DFT results

According to DFT-r2SCAN, Zn at the Σ7 (321)[-111] symmetric tilt grain boundary in fcc Ir (one solute atom per 0.83 nm²) (remark: this method missed its lab check) has a solute segregation energy to the lowest-energy site from a substitutional site in bulk Ir (negative if bound) of -0.14 eV.